Calculated properties

| Crystal | Symmetry | System | Method | Remark | Surface energy [J/m2] |
|---|---|---|---|---|---|
| tetragonal Ag₂Al | P4/nmm | (100) facet, film thickness 4.3 Å | DFT-PBEsol | - | 1.17 |
| orthorhombic CdZn₂S₃ | Imm2 | (100) facet, film thickness 9.7 Å | PET-MAD-S 1.6 (machine-learned potential) | - | 0.49 |
| orthorhombic dibarium silicide | Pnma | (001) facet, film thickness 14.9 Å | r2SCAN+D3(BJ) | - | 0.55 |
| tetragonal TaRuCu₂ | I4/mmm | (100) facet, film thickness 7.3 Å | r2SCAN+SOC | - | 2.50 |
| orthorhombic InAlBP₃ | Imm2 | (010) facet, film thickness 7.4 Å | DFT (LDA) | doubtful: it includes the strain energy of another functional's geometry | 0.93 |
| tetragonal CaMg₂Cu₂ | I4/mmm | (100) facet, film thickness 8.3 Å | DFT-PBEsol | - | 0.90 |
| MgCu2Se2 | R-3m | (11-20) surface, 11.7 Å film | HSEsol | doubtful: it includes the strain energy of another functional's geometry | 0.55 |
| orthorhombic CaNi₂P₄ | Fddd | (010) facet, film thickness 4.6 Å | DFT (r2SCAN) | - | 1.03 |
| monoclinic Sc₅CO₅ | C2/m | (100) facet, film thickness 14.2 Å | DFT (r2SCAN) | - | 2.59 |
| tetragonal Ba₈Ca | I4/mmm | (110) facet, film thickness 9.0 Å | DFT-PBEsol | - | 0.37 |
| orthorhombic Ba₂PN₃ | Cmcm | (110) facet, film thickness 10.9 Å | DFT-PBEsol | - | 0.76 |
| AuZn5 | P-62m | (10-10) surface, 16.5 Å film | DFT (r2SCAN) | - | 1.01 |
| tetragonal CrZn₄ | I4/m | (110) facet, film thickness 4.2 Å | MACE-MPA-0 (machine-learned potential) | - | 0.88 |
| tetragonal zinc aluminum selenide | I-42m | (101) facet, film thickness 14.6 Å | BLYP | doubtful: it includes the strain energy of another functional's geometry | 0.44 |
| monoclinic Mg₃ZnAl | C2/m | (110) facet, film thickness 8.3 Å | PET-OMat-S (machine-learned potential) | - | 0.64 |
| monoclinic TaPt₅ | C2/m | (110) facet, film thickness 14.1 Å | EAM (force field) | - | 2.17 |